Simulation summary

| Formula | Space group | System | Method | Remark | Result |
|---|---|---|---|---|---|
| IrPt2Ni3Al6 | #99 | neutral Ir-on-Ni antisite defect (next to 8 Al), 48 atoms per supercell, pure elements as reference | MACE-MPA-0 (machine-learned potential) | - | formation energy -0.50 eV |
| half-Heusler ScNiSb | - | - | DFT-LDA | doubtful: it includes the strain energy of another functional's geometry | formation energy -0.98 eV/atom |
| AgSbTe | #12 | - | MS0 | doubtful: this method may have relaxed the cell to another structure than the given one | density of states within about 0.4 eV of the Fermi level 0.295 states/eV per atom |
| L21 Co2FeAl | - | substitutional Li on the Co site, 25% Li doping | DFT-LDA | - | density of states within about 0.4 eV of the Fermi level 0.562 states/eV per atom; spin polarisation near the Fermi level -22.14 %; net spin moment of the cell 8.098 μB; largest spin moment on one atom 2.575 μB |
| Pd5Al3 | #55 | substitutional Ni on the Al site (8-fold site), 1 out of 12 | HSE06 hybrid DFT | - | density of states within about 0.4 eV of the Fermi level 0.201 states/eV per atom |
| TiSn3S4Te4 | C2/m | P substituting for S, 1 in 12 | r2SCAN meta-GGA | - | lattice constant a 12.78 Å; lattice constant b 8.722 Å; lattice constant c 7.200 Å; mean distance from the doped site to its 3 nearest neighbours 2.555 Å; change in volume per atom -0.291 % |
| AuBe5-type UPt5 | - | substitutional Au on the Pt site (6-fold site), 20% Au doping | PBEsol+SOC | - | density of states within about 0.4 eV of the Fermi level 1.254 states/eV per atom; net spin moment of the cell 0.869 μB; largest spin moment on one atom 0.958 μB; largest orbital moment on one atom, in size 1.536 μB |
| Si (silicon) | #206 | substitutional vanadium, 1 out of 64 | DFT-LDA | doubtful: the moment doesn't fit the electron count, so bands are partly filled on this k-mesh | net spin moment of the cell 1.75 μB; largest spin moment on one atom 1.541 μB |
| NbRhAu | I4mm | (110) surface, 11.9 Å film | mBEEF | doubtful: it includes the strain energy of another functional's geometry | surface energy 1.47 J/m2 |
| Nb8V2Mo | #12 | (100)-oriented surface, film thickness 7.5 Å | r²SCAN+SOC | - | density of states within about 0.2 eV of the Fermi level 1.259 states/eV per atom |
| SrIr4Ga2Ge4 | - | (001) film, thickness ≈ 9 Å, indices referred to the ordered cell, Pb substituted for the outermost Ge | HSE06 hybrid DFT | doubtful: this k-mesh is coarse for a metal | work function 4.36 eV |
| L12 NbIr3 | - | - | HSE12s | - | density of states within about 0.4 eV of the Fermi level 0.248 states/eV per atom |
| Ba2HgO2Br2 | C2/m | (010) surface, 8.5 Å film | r2SCAN meta-GGA | - | surface energy 0.47 J/m2 |
| MgPt2In | #139 | neutral Pt-on-Mg antisite defect, supercell size: 32 atoms | DFT (PBEsol) | - | density of states within about 0.4 eV of the Fermi level 0.267 states/eV per atom |
| Y2Rh3PdIn2 | #156 | neutral Y-on-In antisite defect (next to 6 Rh), supercell size: 32 atoms | optB86b-vdW | - | density of states within about 0.4 eV of the Fermi level 0.627 states/eV per atom |
| RbBe2F5 | #5 | - | DD-r²SCANH | - | calculated widest gap near the Fermi level 13.77 eV; calculated gap between filled and empty levels 13.77 eV |
| AgAl2Te4 | #111 | neutral Ag vacancy, supercell size: 28 atoms | optB88-vdW | - | density of states within about 0.4 eV of the Fermi level 0.218 states/eV per atom |
| Ni2Zn2Ge | #164 | (10-10)-oriented surface, film thickness 10.2 Å | MACE-MPA-0 (machine-learned potential) | - | surface energy 1.44 J/m2 |
| In3Al2N2P3 | #160 | (11-20)-oriented surface, film thickness 5.7 Å | HSE06 hybrid DFT | - | calculated band gap 1.49 eV |
| Zr2Ti5N7 | #139 | substitutional W on the Ti site (site 3 of 3), 20% W doping | HSE06 hybrid DFT | - | density of states within about 0.4 eV of the Fermi level 0.359 states/eV per atom |
| Ti6VMoC4 | #160 | neutral C vacancy (next to 6 Ti), 24 atoms per supercell, pure elements as reference | DFT (PBEsol) | - | formation energy 2.61 eV |
| MgHf2In3 | #65 | substitutional Al on the Mg site, 1 out of 6 | r2SCAN meta-GGA | - | lattice constant a 4.207 Å; lattice constant b 13.58 Å; lattice constant c 4.453 Å; mean distance from the doped site to its 12 nearest neighbours 3.089 Å; change in volume per atom -0.520 % |
| LiVSe2 | #160 | - | PET-OMAD-S+D3(BJ) (machine-learned potential) | - | shear modulus (Hill average) 50.42 GPa; Young's modulus (Hill average) 124.8 GPa; elastic constant C11 164.1 GPa; elastic constant C12 50.72 GPa; elastic constant C13 43.80 GPa; elastic constant C33 117.8 GPa |
| FePt4Pd4 | #139 | (110)-oriented surface, film thickness 17.4 Å | r2SCAN meta-GGA | - | net magnetic moment 0.70 μB/atom |
| CoNi5 | #123 | (101)-oriented surface, film thickness 7.1 Å | DFT (PBEsol) | - | net magnetic moment 0.86 μB/atom |
| GeP (germanium phosphide) | #166 | - | optB86b-vdW | - | density of states within about 0.2 eV of the Fermi level 0.053 states/eV per atom |
| La3Ta2N6 | - | (101) film, ca. 12 Å thick | HSE06 hybrid DFT | - | calculated band gap 0.00 eV |
| Y4AgAl3 | #123 | - | DFT (PBEsol) | - | formation energy -0.41 eV/atom |
| VRh2Ga | #123 | substitutional Ru on the Rh site, 1 out of 16 | r²SCAN+SOC | doubtful: the cells may differ in a second way, such as a distortion that only some of them made, so their differences needn't come from the stated change | substitution energy 0.44 eV |
| CuIn2PSe2 | I-4m2 | (100) surface, 6.2 Å film | DFT-LDA | doubtful: it includes the strain energy of another functional's geometry | surface energy 0.70 J/m2 |
| In3GaAs4 | #156 | (11-20)-oriented surface, film thickness 8.4 Å | DFT (PBEsol) | - | electron affinity 3.98 eV |
| Cd3HgZnS5 | #160 | - | r²SCAN+D3(BJ)-ATM | - | formation energy -0.75 eV/atom |